silver sulfide (AgS₂) (space group Pa-3, #205) by GGA-PBE => computed band gap 0.00 eV